Calculated properties

Compound & Space group & Case & Method & Remark & Specific surface energy [J/m^2] \\
\hline
LaIr & P6$_{3}$/mmc & (10$\bar{1}$0)-oriented surface, 3.8 Å film & PET-OMAD-S (machine-learned potential) & - & 1.06 \\
BaMgPdAl & R3m & (11$\bar{2}$0)-oriented surface, 11.2 Å film & r2SCAN meta-GGA & - & 0.74 \\
Au$_{5}$Ag & P$\bar{6}$2m & (10$\bar{1}$0)-oriented surface, 4.3 Å film & r2SCAN meta-GGA & - & 1.13 \\
ScNbB3 & Cmcm & (001) surface, 10.9 Å film & DFT (PBEsol) & - & 3.52 \\
La$_{2}$Pd$_{2}$O$_{5}$ & P4$_{2}$/m & (101)-oriented surface, 8.5 Å film & PET-OMAD-S (machine-learned potential) & - & 0.99 \\
Pb4SnS5 & I4/m & (100) surface, 18.6 Å film & DFT (PBEsol) & doubtful: the cells may differ in a second way, such as a distortion that only some of them made, so their differences needn't come from the stated change & 0.36 \\
Pd$_{2}$AsTe & P$\bar{6}$m2 & (11$\bar{2}$0)-oriented surface, 6.0 Å film & optB86b-vdW & doubtful: it includes the strain energy of another functional's geometry & 0.81 \\
Sr$_{2}$Ag$_{2}$ZrS$_{5}$ & C2/m & (010)-oriented surface, 7.7 Å film & HISS & doubtful: it includes the strain energy of another functional's geometry & 0.60 \\
IrRh$_{3}$ & Pmmm & (110)-oriented surface, 10.9 Å film & DFT (PBEsol) & - & 2.51 \\
TiAgCuAl & P4mm & (110)-oriented surface, 6.0 Å film & r2SCAN meta-GGA & - & 1.60 \\
NaAuSe$_{2}$ & P2$_{1}$/c & (010)-oriented surface, 12.5 Å film & r2SCAN+SOC & doubtful: it includes the strain energy of another functional's geometry & 0.74 \\
SrTe$_{2}$ & I4/mcm & (100)-oriented surface, 6.9 Å film & HSE06 hybrid DFT & - & 0.36 \\
FeB-type HfSi & Pnma & (001) surface, 5.2 Å film & r2SCAN meta-GGA & - & 2.48 \\
NbP2 & C2/m & (110) surface, 9.0 Å film & vdW-DF3-opt2 & doubtful: it includes the strain energy of another functional's geometry & 1.85 \\
TiAuAl & F$\bar{4}$3m & (110)-oriented surface, 12.8 Å film & r2SCAN meta-GGA & - & 1.96 \\
Zr$_{2}$TiCu & P4/mmm & (110)-oriented surface, 10.8 Å film & PET-MAD-S 1.6 (machine-learned potential) & - & 1.79 \\
Ca$_{2}$NBr & R$\bar{3}$m & (11$\bar{2}$0)-oriented surface, 7.3 Å film & r2SCAN meta-GGA & - & 0.89 \\
Ta$_{4}$CoSi & I422 & (100)-oriented surface, 6.1 Å film & DFT (PBEsol) & - & 3.36 \\
MgHf2Ir3 & P4/mmm & (101) surface, 9.0 Å film & PET-OMat-S (machine-learned potential) & - & 2.08 \\
Zr$_{2}$TiNi & P4mm & (110)-oriented surface, 4.4 Å film & DFT (PBEsol) & - & 1.71 \\
Sc$_{2}$S$_{3}$ & Fddd & (100)-oriented surface, 3.7 Å film & DFT (PBEsol) & - & 0.90 \\
Pb$_{2}$CdSn$_{2}$S$_{5}$ & R$\bar{3}$m & (11$\bar{2}$0)-oriented surface, 6.1 Å film & r2SCAN+rVV10+SOC & doubtful: it includes the strain energy of another functional's geometry & 0.55 \\
stannite Cu$_{2}$CdGeS$_{4}$ & - & (100)-oriented surface, 13.6 Å film & r2SCAN meta-GGA & - & 0.88 \\
PbO$_{2}$ & Pnma & (100)-oriented surface, 4.1 Å film & r2SCAN meta-GGA & - & 0.62 \\